First-principles data

According to r2SCAN meta-GGA, neutral antisite vanadium on the manganese sublattice in tetragonal TaVMn2Ir2Al2 (space group P-4m2, No. 115) (relative to the pure elements, supercell of 32 atoms) has a formation energy of 0.14 eV.
According to HSE06 hybrid DFT, the (100) surface of EuRhSi3 (space group I4mm) (6.2 Å film) has a density of electronic states g(E) within roughly 0.2 eV on either side of the Fermi level of 0.278 states/eV per atom, an electron spin polarization in an energy window around EF of 9.31 % and a largest atomic spin magnetic moment of 6.933 μB.
According to PET-OMat-S (machine-learned potential), hexagonal Sc2SnN (space group P63/mmc, No. 194) has a frequency of the lowest Γ-point optical mode (negative values denote imaginary frequencies) of 61.30 cm⁻¹.
According to r2SCAN meta-GGA, a Sc_In^{0} center in rhombohedral Sc4Pd2AgIn (space group R-3m, No. 166) (32-atom host supercell) has a displacement d_max of the most displaced host atom of 0.149 Å.
At the HISS level, Pb substituting for Ga (4-fold site) in Sr2Ni4Ga3Sn (space group C222) (1 in 9) shows a density of electronic states g(E) within roughly 0.4 eV on either side of the Fermi level of 0.375 states/eV per atom.
At the r2SCAN meta-GGA level, the (100) surface of BaCaPt (space group P4/nmm) (7.1 Å film) shows a γ_surf of 0.48 J/m².
According to r2SCAN meta-GGA, rhombohedral W3Mo3RuIr (space group R3, No. 146) has a density of electronic states g(E) within roughly 0.4 eV on either side of the Fermi level of 0.961 states/eV per atom.
According to r2SCAN meta-GGA, a Nb_Zr center in tetragonal LaZrSi (space group P4/nmm, No. 129) (substitution level 1/8) has a density of electronic states g(E) within roughly 0.4 eV on either side of the Fermi level of 1.055 states/eV per atom.
At the OFR2 level, tetragonal Co2AuS4 (space group I41/amd, No. 141) shows a density of electronic states g(E) within roughly 0.4 eV on either side of the Fermi level of 0.465 states/eV per atom.
According to r2SCAN meta-GGA, a (110) film of TaPt5 (about 14 Å thick ({311} on the underlying cubic axes), with Pd for the outermost Pt) has a density of electronic states g(E) within roughly 0.2 eV on either side of the Fermi level of 0.576 states/eV per atom.
According to MACE-MPA-0 (machine-learned potential), orthorhombic Cd2Hg4Zn6Te3Se9 (space group Fmm2, No. 42) has a K0 of 45 GPa.
According to r2SCAN+SOC, a Vac_W^{0} center in monoclinic TiVWSi6 (space group P2, No. 3) (relative to the pure elements, supercell of 36 atoms) (remark: doubtful: it includes the strain energy of another functional's geometry) has a formation energy of 3.11 eV.
At the DFT (PBEsol) level, orthorhombic Rh6Zn5B(010) surface (space group Immm, No. 71) (t_film = 8.9 Å) shows a γ_surf of 2.03 J/m².
According to r2SCAN+rVV10, a neutral Li interstitial in K2MgCoH6 (space group P-3) (30-atom cell, from the pure elements) has a formation energy of 0.86 eV.
At the N12 level, rhombohedral NdOF (space group R-3m) shows a largest atomic spin magnetic moment of 2.881 μB.
According to DFT-LDA, a V_Sb^{0} center (next to 2 Fe and 8 Zr) in monoclinic Zr10FeSb5 (space group C2, No. 5) (32-atom host supercell) has a density of electronic states g(E) within roughly 0.4 eV on either side of the Fermi level of 1.034 states/eV per atom, an electron spin polarization in an energy window around EF of 0.08 % and a largest atomic spin magnetic moment of 2.002 μB.
At the OFR2 level, a Bi_Te center (site 8 of 8) in trigonal W2TiMoTe8 (space group P3m1, No. 156) (substitution level 1/24) shows a density of electronic states g(E) within roughly 0.4 eV on either side of the Fermi level of 0.363 states/eV per atom.
According to r2SCAN+SOC, orthorhombic ZrMoGe(001) surface (space group Pnma, No. 62) (t_film = 8.3 Å) has a density of electronic states g(E) within roughly 0.2 eV on either side of the Fermi level of 0.669 states/eV per atom.
At the vdW-DF2 level, orthorhombic Sr2Rh4ZnGa3 (space group C222, No. 21) shows a density of electronic states g(E) within roughly 0.4 eV on either side of the Fermi level of 0.361 states/eV per atom.
At the r2SCAN meta-GGA level, Sc2Pd2Pt2Zn3 (space group Cm) shows a density of electronic states g(E) within roughly 0.4 eV on either side of the Fermi level of 0.322 states/eV per atom and an energy relative to the composition-weighted average of Sc2Pt4Zn3 and Sc2Pd4Zn3 in their C2/m forms of -12.14 meV atom⁻¹.
According to HSE06 hybrid DFT, tetragonal VOF (vanadium(III) oxyfluoride) (space group P41212, No. 92) has a total magnetic moment per atom of 0.67 Bohr magnetons per atom.
According to HSE06 hybrid DFT, tetragonal Mg2Au3Bi(101) surface (space group P4/mmm, No. 123) (t_film = 15.8 Å) (remark: doubtful: it includes the strain energy of another functional's geometry) has a γ_surf of 0.86 J/m².
According to r2SCAN meta-GGA, tetragonal Nb2FePtSn2 (space group I-42d, No. 122) has a unit cell dimension a of 6.117 Å and a c lattice constant of 12.12 Å.
At the r2SCAN meta-GGA level, SrAg2Al2 (space group I4/mmm) shows a mean atomic volume of 22.1 Å³ per atom.
According to rev-vdW-DF2, trigonal BeS (beryllium sulphide) (space group P-3m1, No. 164) has a single-crystal elastic constant C33 of 39.27 GPa, a single-crystal elastic constant C44 of 6.09 GPa and a Poisson's ratio (Hill) of 0.267.
At the r2SCAN meta-GGA level, rhombohedral Ru2PtNiAl4(11-20) surface (space group R-3m, No. 166) (t_film = 10.5 Å) shows a WF of 4.92 eV.
At the DFT-LDA level, Sn substituting for In (site 3 of 4) in In4AlP4As (space group Imm2) (1 in 12) (remark: doubtful: it includes the strain energy of another functional's geometry) shows an energy of substitution of 1.22 eV.
At the HSE06 hybrid DFT level, a Ru_Zr^{0} center in tetragonal ZrRuPdGa (space group I-4m2, No. 119) (32-atom host supercell) shows a density of electronic states g(E) within roughly 0.4 eV on either side of the Fermi level of 0.309 states/eV per atom.
At the DFT-LDA level, a V_Cl^{0} center (site 3 of 3) in triclinic Y4AlCl5 (space group P-1, No. 2) (relative to the pure elements, supercell of 30 atoms) (remark: doubtful: it includes the strain energy of another functional's geometry) shows a formation energy of 5.00 eV.
At the HSE06 hybrid DFT level, a Co_Pt center in orthorhombic NbPtSi (space group Pnma, No. 62) (x_Co = 25%) shows a density of electronic states g(E) within roughly 0.4 eV on either side of the Fermi level of 0.371 states/eV per atom.
At the r2SCAN meta-GGA level, rhombohedral Ge13Si (space group R3, No. 146) shows a unit cell dimension a of 10.58 Å and a c lattice constant of 9.796 Å.
At the r2SCAN meta-GGA level, a Bi_Mn center in monoclinic Rb2MnF4 (rubidium tetrafluoromanganate(II)) (space group C2/m, No. 12) (substitution level 1/4) shows a unit cell dimension a of 6.051 Å, a b-axis lattice constant of 6.293 Å, a c lattice constant of 7.550 Å, an avg. dopant–NN distance (6 neighbors) of 2.377 Å and a per-atom volume change ΔV/V0 of 7.545 %.